HSE06 run on charge-compensated Cr-doped tetragonal HfO2 (P42/nmc) with Cr on 6.25% of cation sites and vacancies on 1.56% of O sites, stress-free, one quasi-random Hf30Cr2O63 cell (remark: not checked against measurements; the tetragonal cell is distorted, and is tetragonal only on average) finished: calculated band gap Eg (counting any defect levels) = 4.2 eV
r2SCAN on HSE06 geometries run on monoclinic IGZO [No. 10], missing Zn atom complexed with a Si substitutional on Ga, Ga and Zn ordered in rows, charge 0, spin 1/2, about C1 symmetry, nucleus: Zn with 4 O at 1.97 to 1.99 Å, 1.99 Å from the atom with the most spin (remark: this charge is never the stable one) finished: eQV_zz/h (⁶⁷Zn) = 10.2 MHz, N↑ − N↓ in the atom's Voronoi cell = 0.005 electrons
a collision-limit estimate on ωB97M-V//PBE0-D3(BJ) run on the gas-phase reaction SeHCl → SeCl + H (remark: not checked against measurements) finished: common logarithm of an upper bound on the high-pressure-limit rate constant in s⁻¹ at 200 °C = -16.9, common logarithm of an upper bound on the high-pressure-limit rate constant in s⁻¹ at 300 °C = -11.2, common logarithm of an upper bound on the high-pressure-limit rate constant in s⁻¹ at 400 °C = -7.2
LDA run on rutile-type TiO2, (001) film at +0.5% biaxial strain, space group P42/mnm, the ideal rutile cell's axes a ≤ b (remark: the same calculation in r2SCAN+rVV10 missed its lab check; r2SCAN+rVV10 missed a lab check of how strain shifts anatase's soft mode; undoped rutile TiO2 comes out much too soft) finished: frequency of the soft mode polarized along a = 119 1/cm, wavenumber of the soft transverse optical phonon polarised along b = 119 1/cm, soft TO mode frequency for E ∥ c = 112 1/cm, soft-mode fraction of the ionic dielectric constant along a = 0.98, fraction of the b-axis ionic permittivity due to the soft mode = 0.98, fraction of the c-axis ionic permittivity due to the soft mode = 1
HSE06-D3(BJ)//r2SCAN+rVV10 with a ωB97M-V cluster correction run on (2×1) Si(100) with one chlorine atom chemisorbed on each atom of the surface dimers, etch step (*Si)2(*SiCl)Si• + NF3(g) → (*Si)2(*SiCl)SiF + NF2(g) (the dangling bond taking F from NF3), 1.18 nm² cell (remark: r2SCAN+rVV10 missed its lab check on barriers; semilocal DFT tends to lower or remove radicals' barriers) finished: reaction barrier measured from the adsorbed initial state = 0.35 eV, TS energy relative to isolated reactants = 0.23 eV, energy barrier for the back reaction from the adsorbed product complex = 3.59 eV, ΔE_overall (maximum of later-state minus earlier-state energy, incl. desorption) = 0.35 eV
rev-vdW-DF2 run on the reaction SiCl2CH2CHCH2* → SiClCH2CHCH2* + Cl* on Si-terminated CoSi2(111) finished: Si–Cl distance in the transition state, breaking bond = 2.84 Å, ν_imag of the transition state (magnitude, slab frozen) = 86 1/cm, net atomic Bader charges summed over the adsorbate in the transition state = -1.25 e, ZPE difference between transition state and initial state = -0.03 eV
scalar-relativistic Hartree-Fock run on pair of neutral Ag and La atoms in vacuum, lowest electronic state found, relative to the separate atoms (remark: not checked against measurements) finished: interaction energy at a separation of 1.4 Å = 49.71 eV, interaction energy at a separation of 1.5 Å = 33.41 eV, interaction energy at a separation of 1.6 Å = 22.71 eV, interaction energy at a separation of 1.8 Å = 10.94 eV, interaction energy at a separation of 2 Å = 5.609 eV, interaction energy at a separation of 2.2 Å = 2.920 eV
PBEsol on r2SCAN+rVV10 geometries run on 8-formula-unit perovskite BaTiO3 cell containing 1 Al and 1 Ta in place of Ti atoms, lowest arrangement found, stress-free, space group Cm, pseudocubic axes a ≤ b ≤ c (remark: not checked against measurements) finished: mean Born dynamical charge of barium in the a direction = 2.79 e, average Z*bb(Ba) = 2.79 e, average dynamical effective charge of barium in the c direction = 2.82 e, mean Born dynamical charge of titanium in the a direction = 6.23 e, average Z*bb(Ti) = 6.23 e, average dynamical effective charge of titanium in the c direction = 6.24 e
transition-state theory on HSE06-D3(BJ)//r2SCAN+rVV10 run on amorphous WO3 with 4.1 OH per nm² (a model of tungsten's native oxide), MoO2Cl2 adsorbed on a full inhibitor layer of butanethiol (bound by BuSH + OH* → C4H9S* + H2O; 4.1 per nm²), less one molecule per cell,, 1.46 nm² cell, gas at 10 Pa (remark: not checked against measurements; one patch of a glass that a learned potential made; with estimated vibrations) finished: log10 θeq of the intact molecule at 400 °C, neglecting reactions = -6.4
r2SCAN+rVV10 run on Si(nPr)Cl3 adsorbed on bare Cu2O(111), coverage 0.81 per nm², intact (remark: at best metastable, as a reacted form is lower in r2SCAN+rVV10) finished: minimum Cl-Cu distance between adsorbate Cl and surface Cu = 2.25 Å, largest change in Si-Cl bond length on adsorption = 0.071 Å
scalar-relativistic PBE0 run on pair of neutral Cu and Sb atoms in vacuum, lowest electronic state found, head-on collision, by centre-of-mass energy (remark: not checked against measurements) finished: r_min at 1 eV = 1.861 Å, r_min at 3 eV = 1.761 Å, r_min at 10 eV = 1.577 Å, r_min at 30 eV = 1.358 Å, r_min at 100 eV = 1.100 Å, r_min at 300 eV = 0.871 Å
r2SCAN-D4//ωB97X-D3(BJ) run on gas-phase dissociative ionization e⁻ + SiCl4(PMe3) → SiCl3(PMe3)⁺ + Cl + 2 e⁻ (remark: not checked against measurements) finished: thermochemical threshold Eth(0 K) = 8.97 eV
PBEsol run on LiCa2Si3 [Pnnm], r2SCAN structure, axes c < a < b finished: Sharvin conductance per unit area through the (001) plane = 0.304 ×10¹⁵ S/m², Sharvin conductance per unit area through the (100) plane = 0.136 ×10¹⁵ S/m², Sharvin conductance per unit area through the (010) plane = 0.0447 ×10¹⁵ S/m², Sharvin conductance per unit area through the (110) plane = 0.103 ×10¹⁵ S/m², Sharvin conductance per unit area through the (101) plane = 0.285 ×10¹⁵ S/m², Sharvin conductance per unit area through the (011) plane = 0.283 ×10¹⁵ S/m²
HSE06 run on α-quartz silica [No. 154], Sn substitutional on Si complexed with a C substitutional on O, charge +1, spin 1/2, about C1 symmetry, nucleus: O with 1 C at 1.42 Å, 1 Si at 1.70 Å and 1 Sn at 2.30 Å, part of the defect, 1.42 Å from the atom with the most spin (remark: this charge is never the stable one) finished: principal component of A(¹⁷O) with the smallest absolute value = 7.98 MHz, intermediate-magnitude principal value of the ¹⁷O hyperfine tensor = 9.13 MHz, ¹⁷O HFC principal value Aii (greatest in magnitude) = -20.3 MHz, core correction A1c to the ¹⁷O Fermi-contact hyperfine coupling = 5.95 MHz
PBE0-D3(BJ)/SMD//B3LYP-D4 run on the aqueous cleavage of the B-O bond of [B(OH)2F-OSiH3]⁻ (a cluster model of borosilicate glass) by acid hydrolysis with H3O⁺, 3 further explicit waters, etchant at 1 mol/L, dissociative path (remark: this method missed its lab check) finished: Gibbs free energy barrier at 25 °C (largest rise from the reactants or any preceding minimum) = 35.6 kJ mol⁻¹, log10 k (Eyring, per bond, k in s⁻¹, 25 °C, 1 M etchant) = 6.6
scalar-relativistic Hartree-Fock run on an isolated pair of neutral Ga and Tc atoms, lowest electronic state found, spin-unrestricted (remark: unlike r2SCAN's) finished: number of spin-up minus spin-down electrons with the atoms 0.3 Å apart = 0.00, number of spin-up minus spin-down electrons with the atoms 0.35 Å apart = 2, number of spin-up minus spin-down electrons with the atoms 1.4 Å apart = 4
transition-state theory on ωB97M-V//r2SCAN+rVV10 run on amorphous Si3N4, surface groups: 4.3 NH2/nm² + 4.3 NH/nm², reaction N-H* + Hf(NMe2)4 → N-Hf(NMe2)3* + HNMe2 (Hf(NMe2)4 = tetrakis(dimethylamido)hafnium) at a full inhibitor layer of dichlorodimethylsilane (bound by SiMe2Cl2 + H* → SiC2H6Cl* + HCl; 2.6 per nm²), less one molecule per cell,, 1.16 nm² cell, gas at 10 Pa (remark: not checked against measurements; its edge-sharing tetrahedra may be unusually reactive; one patch of a glass that a learned potential made; the slab has a lower form; with estimated vibrations) finished: Arrhenius activation energy of the reaction from the adsorbed state at 250 °C = 0.87 eV, log10 of the forward rate constant from the adsorbed state (s⁻¹) at 250 °C = 0.7, log10 of the reverse rate constant in s⁻¹ at 250 °C = 2.5, log10 of the reaction probability at 250 °C = -9.7
r2SCAN ΔSCF run on amorphous indium gallium oxide with an atomic In:Ga ratio of 1:1, hydroxyl's O at interstitial H (charge -1; with two electrons trapped on metals) (remark: a learned potential made the glass; some sites may ionize in a larger cell; some sites aren't minima in HSE06; most sites include a lasting rearrangement of the glass; most sites are probably less stable than at charge +1) finished: 1σ spread of the O 1s core-level binding-energy shift over 16 sites = 0.54 eV
r²SCAN run on amorphous In-Ga-Zn-O (In:Ga:Zn = 1:2:1), O atom (bonded to 2 In, 1 Ga and 1 Zn at 1.86 to 2.26 Å), defect-free, quenched sample 2 (remark: such values missed their lab check; a learned potential made the glass) finished: electric quadrupole coupling constant C_Q of the O-17 nucleus = 3.06 MHz, electric field gradient asymmetry parameter = 0.65
LAK on r2SCAN geometries run on amorphous In-Ga-Zn-O (In:Ga:Zn = 2:2:1), In atom (bonded to 5 O at 2.00 to 2.22 Å), defect-free, quenched sample 1 (remark: such values missed their lab check, which had only other elements; a learned potential made the glass) finished: C_Q(¹¹⁵In) = 225 MHz
HSE06 run on (110) silicon with a SiO2 overlayer, Si dangling bond (backed by three Si, a centre of the Pb family) near the interface, 0.8 Å into the Si from interface 2 (remark: one site in one model; this method failed its lab check) finished: unrelaxed charge transition level (+1 → 0, initial-state geometry) with respect to the valence band top of Si = 0.38 eV, ionic relaxation energy in charge state 0 after a vertical transition from charge state +1 = 0.22 eV, unrelaxed charge transition level (0 → +1, initial-state geometry) with respect to the valence band top of Si = -0.08 eV, ionic relaxation energy in charge state +1 after a vertical transition from charge state 0 = 0.24 eV, ΔQ = (Σ mi ΔR_i²)^½ between charge states +1 and 0 = 2.1 amu^½ Å
LAK on r2SCAN geometries run on amorphous In-Ga-Zn-O (In:Ga:Zn = 1:1:4), Ga atom (bonded to 4 O and 1 H; to 5 O without the defect; 1.85 Å from the defect) at an O vacancy holding one H (charge -1; as H on metal; the missing O was bonded to 1 In, 1 Ga and 2 Zn; nearest metals Zn at 1.6 Å, In at 1.6 Å, Zn at 2.1 Å, Zn at 2.4 Å and Ga at 2.9 Å) (remark: such values missed their lab check; a learned potential made the glass; it may ionize in a larger cell; metals trap two of the electrons, and in HSE06 such forms are almost never as stable as charge +1) finished: ⁷¹Ga QCC (C_Q) = -18.4 MHz
r²SCAN run on amorphous In-Ga-Zn-O (In:Ga:Zn = 2:1:3), O atom (bonded to 3 In and 1 Zn; 2.89 Å from the defect) at an O vacancy holding two H (charge 0; as two H on metals; the missing O was bonded to 1 In and 2 Zn; nearest metals Zn at 2.2 Å, In at 2.2 Å, Zn at 2.4 Å, In at 2.9 Å and Zn at 3.2 Å) (remark: such values missed their lab check; a learned potential made the glass) finished: electric quadrupole coupling constant C_Q of the O-17 nucleus = 2.92 MHz, electric field gradient asymmetry parameter = 0.49
transition-state theory on rev-vdW-DF2//r2SCAN+rVV10 run on clean (001) surface of C54-type TiSi2, tetrakis(dimethylamido)hafnium adsorbed on a full inhibitor layer of butylphosphonic acid (bound by BuPO3H2 → PC4H10O3* + H*; 3.8 per nm²), less one molecule per cell,, 1.57 nm² cell, gas at 10 Pa (remark: not checked against measurements; the slab has a lower form; with estimated vibrations) finished: log10 θeq of the intact molecule at 250 °C, neglecting reactions = -9.3
r2SCAN+rVV10 run on slab model of the tetragonal ZrO2 (001) surface (P42/nmc, free-standing, 6 cation layers), indexed on a 3.6 × 3.6 × 5.2 Å cell, with 1 × (O replaced by NH) on each face per 26 Å² cell (remark: not checked against measurements; sensitive to the arrangement of H; the k-mesh can miss a band edge) finished: VBM depth below the mean vacuum level of the two faces = 5.75 eV, Eea averaged over the two sides = 2.72 eV, calculated band gap Eg (counting any surface states) = 3.0 eV
PBEsol run on wurtzite Al0.67Sc0.33N with In on 2.08% of the cation sites, stress-free, one quasi-random Al31Sc16InN48 cell, lowest unconstrained path found for polarization reversal in 48 formula units (remark: not checked against measurements) finished: ΔEsw (switching barrier) = 64.4 meV per formula unit
ωB97M-V/SMD//B3LYP-D4 run on the second transition state in the aqueous oxidation of the Si-H bond of Si(OSiH3)3-H (a cluster model of silicon's native oxide) by H2O2, 3 further explicit waters, etchant at 1 mol/L, multistep oxidation; at this point: H-O forms, Si-H breaks, O-O breaks and H transfer finished: Wiberg bond index of the Si–H bond to the leaving group = 0.53, IAO charge on the central Si atom = 1.70 e, IAO charge q(H) of the leaving atom = -0.18 e
HSE06 run on monoclinic HfO2 [P21/c], Sn on Hf's site, charge -1, spin 1/2, about C1 symmetry, nucleus: Sn with 6 O at 2.06 to 2.37 Å, part of the defect and with the most spin (remark: this charge is never the stable one) finished: N↑ − N↓ in the atom's Voronoi cell = 0.413 electrons, net s-electron spin within the atom's projector augmented-wave sphere = 0.531 electrons, p-orbital spin population in the atom's PAW sphere = 0.044 electrons, d-orbital spin population in the atom's PAW sphere = -0.003 electrons, f-projected spin magnetization within the atom's PAW sphere = 0.002 electrons
a collision-limit estimate on CCSD(T)//PBE0-D3(BJ) run on gas-phase reaction ZrF4 → ZrF3 + F (remark: not checked against measurements) finished: common logarithm of an upper bound on the high-pressure-limit rate constant in s⁻¹ at 200 °C = -54.1, common logarithm of an upper bound on the high-pressure-limit rate constant in s⁻¹ at 300 °C = -41.7, common logarithm of an upper bound on the high-pressure-limit rate constant in s⁻¹ at 400 °C = -32.9
rev-vdW-DF2 on r2SCAN+rVV10 geometries run on one Bi atom on substrate-free monolayer 1H-WSe2 with one vacant W site (remark: not checked against measurements; assumes that the spin changes freely; leaving the opening costs more) finished: Eb for penetration through the sheet, from the most stable site = 2.28 eV
r2SCAN-D4//ωB97X-D3(BJ) run on gaseous AcOEt, name: ethyl acetate (remark: this method's mean absolute error is over its lab check's limit) finished: ionization energy without geometry relaxation = 9.99 eV
RPBE//rev-vdW-DF2 run on the reaction C2H6* → 2 CH3* on Ir(211) (remark: the reactant is unbound in this method, so this means little) finished: intrinsic activation energy of the surface step, from the adsorbed reactant = 1.62 eV